Simulation summary

rutile GeO2 (space group P42/mnm), Os on Ge's site, charge 0, spin 1, about D2h symmetry, nucleus: Ge with 6 O at 1.88 to 1.91 Å, 3.44 Å from the atom with the most spin, mean of 4 alike by DD-PBE0 on HSE06 geometries → ⁷³Ge quadrupolar coupling constant 15.5 MHz, spin density integrated over the atom's Voronoi cell 0.000 electrons